Within AM05, a Te substitutional on Br (2-fold site) in potassium bromide (KBr₃) (space group R3̄m) (1 in 24) is found to have a net spin moment of the cell of 1 μB and a largest spin moment on one atom of 0.441 μB.

A neutral Cr vacancy in CrRu2Co (space group P4/mmm) (32-atom cell, from the pure elements) was studied in r²SCAN (remark: doubtful), where its formation energy equals 3.5 eV.

Within GGA-PBEsol, Al substituting for Sn in Zr3SnN (space group Cmcm) (1 in 6) is found to have a density of states within about 0.4 eV of the Fermi level of 0.511 states/eV per atom.

yttrium bismuth telluride (Y₄BiTe₃) (space group I4/mmm) was studied in MACE-MPA-0 (machine-learned potential), where its formation energy equals -1.2 eV/atom.

Within r²SCAN, a (1 0 0)-oriented surface of TiMo₈ intermetallic (space group I4/mmm) (9.4 Å film) is found to have a density of states within about 0.2 eV of the Fermi level of 0.738 states/eV per atom.

FeIrGa intermetallic (space group P6̄2m) was studied in PET-OMat-S (machine-learned potential) (remark: without LO-TO splitting), where its highest zone-center phonon equals 240 cm-1.

A Ni substitutional on Ir (site 1 of 3) in Ta₃Ir₅ intermetallic (space group Cmmm) (1 in 20) was studied in GGA-PBEsol, where its density of states within about 0.4 eV of the Fermi level equals 0.710 states/eV per atom.

A neutral Ti vacancy (12-fold site) in Ti6CoS2 (space group P31m) (27-atom cell) was studied in HSE06, where its density of states within about 0.4 eV of the Fermi level equals 0.512 states/eV per atom.

Sc₂Al₂Na₄Te₃Se₅ (space group Cm) was studied in GGA-PBEsol (remark: doubtful: the gap is so narrow that the bands may be inverted), where its electron effective mass equals 0.36 m_e.

Within GGA-PBEsol, MgTiAuAg intermetallic (space group F4̄3m) is found to have a density of states within about 0.2 eV of the Fermi level of 0.590 states/eV per atom, a mean Fermi velocity of 3.665 10⁵ m/s, a shear modulus (Hill average) of 42.72 GPa, a Young's modulus (Hill average) of 114.4 GPa, an elastic constant C11 of 141.4 GPa and an elastic constant C12 of 106.5 GPa.

The (010) surface of InAuZrTe3 (space group P21/m) (4.1 Å film) was studied in HISS, where its electron affinity equals 4.1 eV.

Within PET-MAD-S 1.6 (machine-learned potential), Ge2SnSi2C3 (space group P1) is found to have a bulk modulus of 137 GPa.

A neutral Ag vacancy in BaAg3Te3 (space group R-3) (28-atom cell, from the pure elements) was studied in GGA-PBEsol, where its formation energy equals 1.0 eV.

A neutral missing Te atom (4-fold site) in cadmium mercury telluride (Cd₂HgTe₃) (space group C2) (24-atom cell) was studied in r²SCAN, where its theoretical widest gap near the Fermi level equals 0.492 eV and its theoretical gap between filled and empty levels equals 0.492 eV.

Within LDA, a (1 0 0)-oriented surface of cadmium selenide (CdSe) (space group Pmmn) (6.5 Å film) (remark: doubtful: it includes the strain energy of another functional's geometry) is found to have a surface energy of 0.4 J/m2.

A Pb substitutional on In in L12 InPt₃ (12.5% Pb) was studied in r²SCAN+rVV10, where its density of states within about 0.4 eV of the Fermi level equals 0.633 states/eV per atom.